DFT results

## amorphous InGaZnO4 of low density (5.24 g/cm³), Zn atom (bonded to 3 O and 1 H; to 4 O without the defect; 1.80 Å from the defect) at interstitial H (charge -1; as H on metal; nearest metals Zn at 1.6 Å, Zn at 1.8 Å, Zn at 3.3 Å, Ga at 3.4 Å and Ga at 3.7 Å)
HSE06 on r2SCAN geometries results
remark: such values missed their lab check; a learned potential made the glass; usually not the lowest form at this charge
quadrupole coupling C_Q of ⁶⁷Zn: -24.3 MHz